{"formula": "Ga vacancy near the interface of a SiO2 layer on a GaN(1-100) substrate", "case": "4.3 Å into the GaN from interface 2, site bonded to 4 N", "xc": "r2SCAN", "remark": "one site in one model; shallow levels aren't counted; the defect moves or rebonds away from this site", "q(EF = E_VBM), GaN [e]": 3, "lowest-energy charge state with the Fermi level at the GaN CBM [e]": -3}
{"formula": "gallium dangling bond back-bonded to three N atoms with an Br atom added, near the interface of Si3N4 on the polar faces of GaN", "case": "0.6 Å inside GaN from interface 1, Si3N4/GaN on the (0001) Ga face", "xc": "TASK", "remark": "one site in one model; shallow levels aren't counted; a lower structure may be missing; the passivant also bonds to other atoms; the carrier is trapped on other atoms nearby", "q(EF = E_VBM), GaN [e]": 1, "lowest-energy charge state with the Fermi level at the GaN CBM [e]": 0.00}
{"formula": "O on N's site with added H near the interface of Al2O3 on GaN(0001)", "case": "0.9 Å into the GaN from interface 1, the Ga face, (0001), of GaN against Al2O3", "xc": "HSE06", "remark": "one site in one model; shallow levels aren't counted", "q(EF = E_VBM), GaN [e]": 2, "lowest-energy charge state with the Fermi level at the GaN CBM [e]": 0.00}